First-principles data

formula, case, theory, remark, result
the reaction CH2CCHC(CH2)O* → CH2C(O)CHCCH* + H* on Al/Ru-terminated RuAl(110), -, harmonic transition-state theory on r2SCAN+rVV10//rev-vdW-DF2, the same calculation in rev-vdW-DF2 missed its lab check on barriers; the slab's lower magnetic state isn't used, "decadic logarithm of the forward rate coefficient in s⁻¹ at 200 °C 12.3; decadic logarithm of the forward rate coefficient in s⁻¹ at 300 °C 12.5; decadic logarithm of the forward rate coefficient in s⁻¹ at 400 °C 12.6; log10 k_b (s⁻¹ per site, unit coverages) at 300 °C 6.7"
reaction Ni(CH₂CHCH)* → Ni* + CH₂CHCH* on Al-terminated NiAl(100), -, harmonic transition-state theory on rev-vdW-DF2, this method missed its lab check on barriers, "decadic logarithm of the forward rate coefficient in s⁻¹ at 200 °C 8.5; decadic logarithm of the forward rate coefficient in s⁻¹ at 300 °C 9.3; decadic logarithm of the forward rate coefficient in s⁻¹ at 400 °C 9.9; log10 k_b (s⁻¹ per site, unit coverages) at 300 °C 9.1"
reaction Ir(Me-amd)(CO)2* → Ir(CH3NC(CH3)NCH2)(CO)2* + H* on Ir(111) precovered with 1.9 Me-amd per nm², "1.61 nm² cell, Me-amd: N,N'-dimethylacetamidinate", harmonic transition-state theory on optB88-vdW//rev-vdW-DF2, "the same calculation in rev-vdW-DF2 missed its lab check on clean surfaces' barriers; may be too fast, as any rise to the separated fragments isn't counted", "decadic logarithm of the forward rate coefficient in s⁻¹ at 200 °C 8.2; decadic logarithm of the forward rate coefficient in s⁻¹ at 300 °C 9.0; decadic logarithm of the forward rate coefficient in s⁻¹ at 400 °C 9.6; log10 of the reactive sticking coefficient at 300 °C, neglecting site blocking by the layer 0.0"
CH₃OH* → CH₂OH* + H* on Ru(0001) precovered with 1.3 dmpd nm⁻², "1.59 nm² cell, dmpd: 2,4-dimethylpentadienyl", harmonic transition-state theory on r2SCAN+rVV10//rev-vdW-DF2, the same calculation in rev-vdW-DF2 missed its lab check on clean surfaces' barriers, "decadic logarithm of the forward rate coefficient in s⁻¹ at 200 °C 6.4; decadic logarithm of the forward rate coefficient in s⁻¹ at 300 °C 7.4; decadic logarithm of the forward rate coefficient in s⁻¹ at 400 °C 8.1; log10 k_b (s⁻¹ per site, unit coverages) at 300 °C 5.4"